DFT results

| formula | method | binding energy [meV/Å²] | spacing [Å] | interface dipole [eV] |
|---|---|---|---|---|
| CaI$_2$/SiH bilayer | r²SCAN+rVV10 | 6.25 | 2.92 | -0.0266 |
| WTe2 on MoTe2 | r²SCAN+rVV10 | 17.1 | 3.90 | -0.0478 |
| SnS/MoS$_2$ bilayer | r²SCAN+rVV10 | 19.6 | 3.31 | -0.174 |
| SnS$_2$/ZnPS$_3$ bilayer | r²SCAN+rVV10 | 12.9 | 3.42 | 0.0163 |
| CaI$_2$/WSi$_2$N$_4$ bilayer | r²SCAN+rVV10 | 12.5 | 3.55 | 0.0348 |
| AlOCl/PdS$_2$ bilayer | r²SCAN+rVV10 | 11.4 | 3.27 | -0.0951 |
| ZrS$_2$/WSSe bilayer | r²SCAN+rVV10 | 15.8 | 3.42 | 0.122 |
| MoTe$_2$/MoSe$_2$ bilayer | r²SCAN+rVV10 | 17.3 | 3.70 | -0.0872 |
| WTeSe/PtTe$_2$ bilayer | r²SCAN+rVV10 | 16.0 | 3.63 | 0.0360 |
| HfNBr on SnS | r²SCAN+rVV10 | 14.8 | 3.51 | -0.128 |
| MoSe2 on In2Se3-tet | r²SCAN+rVV10 | 14.5 | 3.51 | 0.0186 |
| antimonene/WSi$_2$N$_4$ bilayer | r²SCAN+rVV10 | 14.3 | 3.67 | 0.176 |
| MoTe2 on PtTe2 | r²SCAN+rVV10 | 15.6 | 3.86 | -0.109 |
| Mo$_{0.25}$W$_{0.75}$Se$_2$/HfSSe bilayer | r²SCAN+rVV10 | 15.7 | 3.52 | -0.0774 |
| BiTeI/WSi$_2$N$_4$ bilayer | r²SCAN+rVV10 | 14.3 | 3.51 | 0.0834 |
| SnSb$_2$Te$_4$/GeS bilayer | r²SCAN+rVV10 | 17.9 | 3.29 | -0.0423 |